First-principles data

We ran PET-MAD-S 1.6 (machine-learned potential) on a neutral germanium monovacancy (V_Ge) (next to 6 Hf and 3 Ti) in trigonal TiHfGe in P31m, no. 157 (27-atom supercell, referenced to the pure elements) and found that its defect formation energy is 3.83 eV. We ran DFT-r2SCAN on a (0001)-oriented film of Ba (with a thickness of about 14 Å) and found that its computed energy gap is 0.00 eV. When monoclinic CoCa5O6 in C2/m, no. 12 is calculated with DFT-r2SCAN, the unit-cell parameter a is 5.753 angstrom, the b-axis length is 9.996 angstrom and the c is 5.749 angstrom. We ran r²SCAN+rVV10 on a neutral zirconium monovacancy (V_Zr) in cubic AuCo4Zr in F-43m, no. 216 (24-atom supercell, referenced to the pure elements) and found that its defect formation energy is 3.88 eV. We ran DFT-PBEsol on rhombohedral AlIrFeMn in R3m, no. 160 (remark: doubtful) and found that its density of states within about 0.4 eV of the Fermi energy is 0.688 states/eV per atom and its highest spin magnetic moment among all atomic sites is 2.796 Bohr magnetons. When HfZr2Ga2 in P4/mbm is calculated with DFT-PBEsol, the density of states within about 0.4 eV of the Fermi energy is 1.015 states/eV per atom, the modulus of rigidity (Hill average) is 76.44 GPa, the VRH-averaged elastic modulus E is 190.6 GPa, the elastic constant C11 is 226.5 GPa, the elastic constant C12 is 70.80 GPa and the elastic constant C13 is 91.95 GPa. When the (100) monoclinic Ni7Fe5 surface in C2/m, no. 12 (10.5 Å thick film) is calculated with EAM (force field), the surface energy γ is 1.73 J/m². When substitutional bromine on the selenium site (Br_Se) (next to 2 Cu and 3 Sc) in monoclinic CuScSe2 in P2/m, no. 10 (x_Br = 25%) is calculated with DFT-r2SCAN, the computed E_LUMO − E_HOMO is 0.000 eV.